Computed values

With DFT-HSE06, we obtain for interstitial H near the interface of monoclinic HfO2(001) on amorphous SiO2 (0.6 Å into the monoclinic HfO2 from interface 2, bonded to 1 O at charge +2, bonded to 1 Hf + 1 Si at charge -1) (remark: one site in one model; a metastable level; a lower state of another sort isn't counted; the H stays a proton, with its electrons on the stack's own atoms; its depth differs with its charge; this method missed its lab check; includes rebonding) an unrelaxed (vertical) level for charge 0→-1, measured up from the VBM of monoclinic HfO2 of 5.76 eV, an E_relax after vertical transition (0 → -1) of 2.51 eV, an unrelaxed (vertical) level for charge -1→0, measured up from the VBM of monoclinic HfO2 of 0.36 eV, an E_relax after vertical transition (-1 → 0) of 2.89 eV and a total mass-weighted displacement, 0/-1 of 8.2 amu^½ Å.